DFT results

r2SCAN meta-GGA run on amorphous In-Ga oxide (In:Ga = 2:1), In atom (bonded to 6 O; to 5 O without the defect; 2.53 Å from the defect) at interstitial H (charge +1; as a hydroxyl; nearest metals In at 2.5 Å, In at 2.5 Å, In at 2.8 Å, In at 3.0 Å and In at 3.1 Å) (remark: such values missed their lab check, which had only other elements; a learned potential made the glass) finished: quadrupole coupling C_Q of ¹¹⁵In = 285 MHz, field-gradient asymmetry η = 0.41
r2SCAN meta-GGA run on amorphous 3:2:1 indium-gallium-zinc oxide, In atom (bonded to 5 O; to 6 O without the defect; 2.33 Å from the defect) at an O vacancy holding two H (charge +2; as one H on metal and a hydroxyl; the missing O was bonded to 2 In and 2 Ga; nearest metals Ga at 1.7 Å, In at 2.3 Å, In at 2.4 Å, Ga at 2.6 Å and In at 3.5 Å) (remark: such values missed their lab check, which had only other elements; a learned potential made the glass) finished: quadrupole coupling C_Q of ¹¹⁵In = -209 MHz, field-gradient asymmetry η = 0.59
LAK on r2SCAN geometries run on amorphous In-Ga oxide (In:Ga = 3:1), In atom (bonded to 6 O at 2.07 to 2.43 Å), defect-free, quenched sample 5 (remark: such values missed their lab check, which had only other elements; a learned potential made the glass) finished: quadrupole coupling C_Q of ¹¹⁵In = 340 MHz
r2SCAN meta-GGA run on amorphous In-Zn-O with In:Zn = 2:1, In atom (bonded to 5 O; 2.95 Å from the defect) at interstitial H (charge -1; as H on metal; nearest metals In at 2.0 Å, In at 2.1 Å, In at 2.8 Å, In at 3.0 Å and Zn at 3.0 Å) (remark: such values missed their lab check, which had only other elements; a learned potential made the glass; usually not the lowest form at this charge; includes a lasting rearrangement of the glass) finished: quadrupole coupling C_Q of ¹¹⁵In = -147 MHz, field-gradient asymmetry η = 0.70
r2SCAN meta-GGA run on amorphous In-Zn-O with In:Zn = 5:1, In atom (bonded to 5 O; 2.87 Å from the defect) at interstitial H (charge -1; as a hydroxyl; nearest metals In at 2.4 Å, Zn at 2.5 Å, In at 2.7 Å, In at 2.9 Å and In at 2.9 Å) (remark: such values missed their lab check, which had only other elements; a learned potential made the glass; it may ionize in a larger cell; metals trap two of the electrons, and in HSE06 such forms are almost never as stable as charge +1) finished: quadrupole coupling C_Q of ¹¹⁵In = 126 MHz, field-gradient asymmetry η = 0.83
r2SCAN meta-GGA run on amorphous 10:1:1 indium-gallium-zinc oxide, In atom (bonded to 6 O; 2.69 Å from the defect) at interstitial H (charge +1; as a hydroxyl; nearest metals Zn at 2.5 Å, In at 2.7 Å, In at 2.8 Å, In at 2.8 Å and In at 3.4 Å) (remark: such values missed their lab check, which had only other elements; a learned potential made the glass) finished: quadrupole coupling C_Q of ¹¹⁵In = -353 MHz, field-gradient asymmetry η = 0.70
r2SCAN with semicore states run on amorphous In-Ga-O with In:Ga = 1:2, In atom (bonded to 4 O at 2.05 to 2.15 Å), quenched sample no. 8, free of defects (remark: such values missed their lab check, which had only other elements; a learned potential made the glass) finished: quadrupole coupling C_Q of ¹¹⁵In = 304 MHz
HSE06 on r2SCAN geometries run on In2O3 with an amorphous structure, In atom (bonded to 5 O; 3.35 Å from the defect) at an O vacancy (charge +2; the missing O was bonded to 3 In; nearest metals In at 2.1 Å, In at 2.2 Å, In at 2.4 Å, In at 2.8 Å and In at 3.3 Å) (remark: such values missed their lab check, which had only other elements; a learned potential made the glass) finished: quadrupole coupling C_Q of ¹¹⁵In = 156 MHz
LAK on r2SCAN geometries run on amorphous In-Zn-O with In:Zn = 1:1, In atom (bonded to 5 O; 2.46 Å from the defect) at an O vacancy with one H 4.6 Å away (charge -1; as H on metal; the missing O was bonded to 3 In and 1 Zn; the metals nearest to the vacant site are In at 1.7 Å, In at 2.3 Å, In at 2.5 Å, In at 2.5 Å and Zn at 3.5 Å) (remark: such values missed their lab check, which had only other elements; a learned potential made the glass; it may ionize in a larger cell; metals trap two of the electrons, and in HSE06 such forms are almost never as stable as charge +1; the sign means little, as η is near 1) finished: quadrupole coupling C_Q of ¹¹⁵In = 157 MHz
r2SCAN meta-GGA run on amorphous In-Ga-O with In:Ga = 1:1, In atom (bonded to 5 O; 3.27 Å from the defect) at an O vacancy holding one H (charge -1; as H on metal; the missing O was bonded to 3 In and 1 Ga; nearest metals Ga at 1.7 Å, In at 2.0 Å, In at 2.4 Å, In at 2.7 Å and In at 2.9 Å) (remark: such values missed their lab check, which had only other elements; a learned potential made the glass; the structure isn't a minimum in HSE06; it may ionize in a larger cell; metals trap two of the electrons, and in HSE06 such forms are almost never as stable as charge +1; the sign means little, as η is near 1) finished: quadrupole coupling C_Q of ¹¹⁵In = 194 MHz, field-gradient asymmetry η = 0.96
r2SCAN meta-GGA run on amorphous In-Ga-Zn oxide (In:Ga:Zn = 5:1:6), In atom (bonded to 5 O and 1 H; to 5 O without the defect; 2.27 Å from the defect) at interstitial H (charge -1; as H on metal; nearest metals Zn at 1.7 Å, Zn at 1.9 Å, In at 2.3 Å, Zn at 2.5 Å and Zn at 3.1 Å) (remark: such values missed their lab check, which had only other elements; a learned potential made the glass; usually not the lowest form at this charge; includes a lasting rearrangement of the glass) finished: quadrupole coupling C_Q of ¹¹⁵In = 272 MHz, field-gradient asymmetry η = 0.36
LAK on r2SCAN geometries run on amorphous 2:3:1 indium-gallium-zinc oxide, In atom (bonded to 5 O at 2.08 to 2.18 Å), quenched sample no. 7, free of defects (remark: such values missed their lab check, which had only other elements; a learned potential made the glass) finished: quadrupole coupling C_Q of ¹¹⁵In = 249 MHz
LAK on r2SCAN geometries run on amorphous In-Ga-Zn oxide (In:Ga:Zn = 2:1:1), In atom (bonded to 6 O at 2.11 to 2.23 Å), defect-free, quenched sample 8 (remark: such values missed their lab check, which had only other elements; a learned potential made the glass; the sign means little, as η is near 1) finished: quadrupole coupling C_Q of ¹¹⁵In = -145 MHz